hexagonal antiperovskite Ba3SbN, neutral vacant N site by r2SCAN+rVV10 → net magnetic moment of the vacancy supercell relative to the pristine supercell 0.00 μB